First-principles data

Q: What does r2SCAN+rVV10 give for trigonal CsCaScBr6 in P312?
A: The electron mass m* in the basal (ab) plane is 25 m₀ and the c-axis electron effective mass is 33 m₀.

Task: estimate the r2SCAN result for monoclinic Na5NpS5 in C2/m.
Answer: per-atom electron population of the occupied Np(6d) states 2.6, per-atom electron population of the occupied Np(5f) states 3.9, centre of gravity of the occupied Np 5f states with respect to the top of the valence band -0.99 eV, per-atom electron population of the occupied S(3p) states 4.9 and centre of gravity of the occupied S 3p states with respect to the top of the valence band -1.61 eV

Task: estimate the r2SCAN result for cubic NbMnRuRh in F-43m.
Answer: Re εr at 633 nm wavelength 16 and ε″(633 nm) 29

Q: What does r2SCAN give for hexagonal Ti2CAs in P63/mmc?
A: The per-atom electron population of the occupied Ti(3d) states is 2.8, the EF-referenced center of mass of the occupied Ti 3d partial DOS is -2.62 eV, the per-atom electron population of the occupied C(2p) states is 3.4, the EF-referenced center of mass of the occupied C 2p partial DOS is -3.39 eV, the per-atom electron population of the occupied As(4s) states is 1.6 and the EF-referenced center of mass of the occupied As 4s partial DOS is -11.30 eV.

Task: estimate the r2SCAN result for tetragonal La2Rh5Zn2Sn in P4/mbm.
Answer: product of resistivity and electron mean free path along the least favourable axis 27.6 ×10⁻¹⁶ Ω m²

Task: estimate the r2SCAN result for orthorhombic ScGa5 in Cmmm.
Answer: volumetric mass density 6.29 g/cc

Task: estimate the r2SCAN result for tetragonal Hf2CrPd9 in P4/mmm.
Answer: per-atom electron population of the occupied Hf(5d) states 2.7, EF-referenced center of mass of the occupied Hf 5d partial DOS -3.29 eV, per-atom electron population of the occupied Cr(3d) states 4.8, EF-referenced center of mass of the occupied Cr 3d partial DOS -1.51 eV, per-atom electron population of the occupied Pd(4d) states 9.3 and EF-referenced center of mass of the occupied Pd 4d partial DOS -3.04 eV

Task: estimate the r2SCAN+U result for trigonal CsLiPuBr6 in P-31c.
Answer: electric field gradient (EFG) Vzz at cesium nuclei -5.24 ×10²¹ V/m², EFG asymmetry parameter η at the Cs site 0.00, magnitude of CQ(Cs) 0.435 MHz, highest NQR transition frequency for Cs 0.093 MHz, electric field gradient (EFG) Vzz at lithium nuclei -0.009 ×10²¹ V/m² and EFG asymmetry parameter η at the Li site 0.00

Task: estimate the r2SCAN result for hexagonal ZrFe6Sn6 in P6/mmm.
Answer: electric field gradient (EFG) Vzz at zirconium nuclei -2.88 ×10²¹ V/m², EFG asymmetry parameter η at the Zr site 0.00, magnitude of CQ(Zr) 12.2 MHz, highest NQR transition frequency for Zr 3.67 MHz, electric field gradient (EFG) Vzz at iron nuclei 3.47 ×10²¹ V/m² and EFG asymmetry parameter η at the Fe site 0.75

Task: estimate the r2SCAN+rVV10 result for monoclinic SbSeCl9 in P21/m.
Answer: volume per atom 26.9 A^3/atom

Task: estimate the r2SCAN+rVV10 result for trigonal NaCaTmBr6 in P-31c.
Answer: electron mass m* in the basal (ab) plane 1.0 m₀ and c-axis electron effective mass 4.9 m₀

Q: What does r2SCAN give for tetragonal Ag2MgO4 in I41/a?
A: The electric field gradient (EFG) Vzz at silver nuclei is 4.82 ×10²¹ V/m², the EFG asymmetry parameter η at the Ag site is 0.50, the electric field gradient (EFG) Vzz at magnesium nuclei is 2.09 ×10²¹ V/m², the EFG asymmetry parameter η at the Mg site is 0.00, the magnitude of CQ(Mg) is 10.1 MHz and the highest NQR transition frequency for Mg is 3.02 MHz.

Task: estimate the r2SCAN result for orthorhombic Nb2Rh5Si in Pbam.
Answer: C_abs/V of a small sphere in water (400–700 nm) 6.6 μm²/μm³ and C_abs/V of a small sphere in water (700–1350 nm) 3.1 μm²/μm³

Task: estimate the r2SCAN+rVV10 result for orthorhombic ZnBeTe2 in Pmc21.
Answer: electron effective mass along the b axis 0.17 m₀, electron effective mass along [100] 0.48 m₀ and c-axis electron effective mass 0.87 m₀

Task: estimate the r2SCAN result for ZrInSn in Cmcm (remark: metallic, and in good metals electrons carry most of the heat).
Answer: Pugh's ratio B/G 1.72, longitudinal sound velocity vL 4.51 km/s, transverse sound velocity 2.58 km/s, average elastic wave velocity vm 2.87 km/s, Debye temperature TD 301 K and amorphous limit of the lattice thermal conductivity 0.67 W/(m·K)

Task: estimate the r2SCAN result for cubic BaNi3P3 in Pm-3n.
Answer: Re εr at 633 nm wavelength -13 and ε″(633 nm) 10